Simulation summary

[r2SCAN+D3(BJ)] Ta4SeS11 in Pm: shortest center-to-vertex distance in the Se coordination polyhedron = 2.457 Å, distance from selenium to the furthest atom in its first coordination sphere = 2.629 Å
[HSE] Cd1 Mg2 Se4 Sn1 in C2/m: shortest center-to-vertex distance in the Se coordination polyhedron = 2.733 Å, distance from selenium to the furthest atom in its first coordination sphere = 2.964 Å
[HSE] K2SnSeTe in P21/m: shortest center-to-vertex distance in the Se coordination polyhedron = 2.581 Å, distance from selenium to the furthest atom in its first coordination sphere = 2.581 Å
[r2SCAN+rVV10] Mo1 S4 Se2 Sn2 in C2/m: shortest center-to-vertex distance in the Se coordination polyhedron = 2.600 Å, distance from selenium to the furthest atom in its first coordination sphere = 2.678 Å
[r²SCAN] Cd6 S3 Se4 Sn1 in Cm: shortest center-to-vertex distance in the Se coordination polyhedron = 2.744 Å, distance from selenium to the furthest atom in its first coordination sphere = 2.955 Å
[HSE] Hg1 Mg2 S1 Se3 Zn1 in Cm: shortest center-to-vertex distance in the Se coordination polyhedron = 2.473 Å, distance from selenium to the furthest atom in its first coordination sphere = 2.683 Å
[r²SCAN] Nb2 S1 Se1 in Cm: shortest center-to-vertex distance in the Se coordination polyhedron = 2.556 Å, distance from selenium to the furthest atom in its first coordination sphere = 2.702 Å
[r2SCAN+D3(BJ)] C5H4N2Se2 in P21/m: shortest center-to-vertex distance in the Se coordination polyhedron = 1.853 Å, distance from selenium to the furthest atom in its first coordination sphere = 1.886 Å